Calculated properties

Crystal; Symmetry; Case; Method; Remark; Mean electron mass [m_e]; measured
Ag2Nb8O21; C2/m; -; DFT-PBEsol; -; 1.47; -
GeLi2PbS4; I-4; at the lattice parameters of Li2PbGeSe4; PBE+D3(BJ); -; 1.15; -
chalcopyrite magnesium silicon arsenide; I-42d; -; DFT-PBE; -; 0.36; -
ordered Ga0.25Al0.75N; P-43m; -1.6% biaxial strain parallel to (001); PBE+D3; -; 0.42; -
cubic potassium antimonide; -; pressure: 4 GPa; DFT-PBE; -; 0.16; -
GeO6SnZn2; R3; -1.5% biaxial strain parallel to (0001); DFT-r2SCAN; -; 0.22; -
CdHg2Se8Zn5; Pm; -; DFT (LDA); doubtful: the gap is so narrow that the bands may be inverted; 0.04; -
Al2LuO6Y; P-3m1; +2% biaxial strain parallel to (10-10); DFT-r2SCAN; -; 0.39; -
AlGa2N3; Cmc2_1; -2.4% biaxial strain parallel to (001); DFT-PBEsol; -; 0.24; -
titania; P4_2/nmc; -; DFT-PBEsol; -; 0.70; TiO2 (anatase, I41/amd): electron mass 1 m_e (single crystal)
tantalum dioxyfluoride; P4_2/mmc; -; mBJ; -; 0.77; -
NaPF6; Fm-3m; -; rev-vdW-DF2; -; 0.67; -
AlInN3Sc; P3m1; -2.25% biaxial strain parallel to (10-10); DFT-PBE; -; 0.53; -
ordered Mg0.5Zn0.5O; Pm; (010) plane strained biaxially by +2%, remaining dimensions unchanged; DFT-PBEsol; -; 0.25; -
YSc2Ga3N6; Cm; -; DFT-PBEsol; -; 0.51; -
Ca2O6SnTi; P4/mmm; -; DFT-r2SCAN; doubtful; 1.87; -
Al5As6Ga; Pmm2; under uniaxial strain of +2% in the [010] direction; DFT (LDA); -; 0.28; -
Ba2SnGeS4; -; sheet; GLLB-SC; -; 0.35; -
Ba2NbO6Sc; P4/mmm; -; optB88-vdW; doubtful; 0.45; -
Bi3SbTe6; R3m; -2.4% biaxial strain parallel to (0001); PBE+D3; -; 0.09; -
BGaN3Sc; P-3m1; -; DFT-PBE; -; 0.99; -
ordered InSe0.75S0.25; Pm; -; DFT (LDA); doubtful: the gap is so narrow that the bands may be inverted; 0.06; -
KNaNiF4; Fmm2; -1.5% biaxial strain in the (001) plane; DFT-PBE; -; 7.50; -
AlAsB2N2; Cm; -; DFT (LDA); doubtful; 0.41; -
ordered Cd0.5Zn0.5S; P3m1; +1.2% biaxial strain parallel to (10-10); DFT-PBE; -; 0.14; -
As3CsHgO6; R3; -; DFT-r2SCAN; doubtful; 1.02; -
Hf3ZrS3Se5; P3m1; +1.2% biaxial strain in the (0001) plane; PBE+D3(BJ); -; 0.48; -
In2Hf2O7; C2/m; -; DFT (LDA); -; 0.46; -
AlGa5N6; R3; (0001) plane strained biaxially by -2.4%, remaining dimensions unchanged; DFT (LDA); -; 0.22; -
LuZrNO2; Pmma; -; rSCAN; -; 0.40; -
ordered Al0.25Ga0.75N; P3m1; uniaxial strain ∥ [11-20]: -2.25%, transverse dimensions constant; DFT-PBE; -; 0.22; -
K2MoO6Ti; Amm2; -; DFT-r2SCAN; -; 1.26; -